Simulation summary

r2SCAN predicts that Ir (fcc) sigma-7 (321)[-111] symmetric tilt grain boundary with B solute (substituting for Ir on the boundary plane, one solute atom per 0.83 nm²) (remark: this method missed its lab check) has a segregation energy from interstitial solution in bulk iridium (negative when the solute is bound) of -0.68 eV.